Simulation summary

With r2SCAN, we obtain for Mg₃GeC₂N₆ (C2/m, monoclinic) a mean bond length at the C site for 2-fold coordination of 1.233 Å and a mean bond length at the Ge site for 2-fold coordination of 1.657 Å.
Calculations on Pt₂Ir₂Sr₄CN₃ (Fmmm, orthorhombic) with r2SCAN yield a mean bond length at the C site for 2-fold coordination of 1.871 Å.
Calculations on Y₂C₃N₆ (C2/m, monoclinic) with r2SCAN yield a mean bond length at the C site for 2-fold coordination of 1.223 Å.